DFT results

InGa3BNP4 (Cm); HSE06; average distance between each Ga atom and its closest neighbour 2.234 angstrom; average distance between each In atom and its closest neighbour 2.239 angstrom
BC₂Ga₃Rh₄Y₂ (Amm2); r2SCAN; average distance between each Ga atom and its closest neighbour 1.888 angstrom